Task: estimate the r²SCAN+rVV10 result for Sb2TeI [R-3m, #166].
Answer: basal-plane hole effective mass 0.55 mₑ and effective hole mass along the crystallographic c axis 0.58 mₑ

Q: What does r2SCAN give for Ca4HoO(BO3)3 [Cm]?
A: The G is 45.4 GPa, the Young modulus is 120 GPa, the Poisson's ratio σ is 0.32, the mass per unit volume is 3.88 g/cc, the bulk modulus is 111 GPa and the universal anisotropy index (5G_V/GR + KV/KR − 6) is 0.42.

Q: What does r²SCAN+rVV10 give for (O2)PtF6 [R-3, #148]?
A: The mean Bader atomic volume of platinum is 10.8 Å³, the mean Bader atomic volume of oxygen is 11.9 Å³ and the mean Bader atomic volume of fluorine is 14.2 Å³.

Task: estimate the r²SCAN+SOC result for the zinc beryllium telluride ZnBeTe2 [Pmn21, #31].
Answer: SO split-off energy 0.87 eV, valence-band spin splitting 2 meV, linear spin-splitting coefficient for holes 0.26 eV Å, spin-splitting energy ΔE (CB) 0.00 meV and spin-splitting coefficient αCB 0.08 eV Å

Q: What does r²SCAN+rVV10 give for Mg3MnSe4 [P-43m]?
A: The per-atom electron population of the occupied Mn(3d) states is 5.3, the barycentre of the filled part of the Mn 3d band referenced to the valence band edge Ev is -2.31 eV, the per-atom electron population of the occupied Se(4p) states is 5.3 and the barycentre of the filled part of the Se 4p band referenced to the valence band edge Ev is -2.04 eV.

Q: What does r2SCAN give for the silver gold selenide AgAuSe2 [C2/m, #12]?
A: The mean Bader atomic volume of silver is 21.3 Å³, the mean Bader atomic volume of gold is 22.8 Å³ and the mean Bader atomic volume of selenium is 24.4 Å³.

Q: What does r2SCAN give for CoPtZn6 [Fmmm]?
A: The N(EF) with SOC is 0.27 per eV per atom and the binding energy per atom relative to free atoms (SOC included) is 2.48 eV per atom.

Q: What does HSE06 give for La6As2Se3S [C2/m, #12]?
A: The computed VBM–CBM gap is 0.00 eV.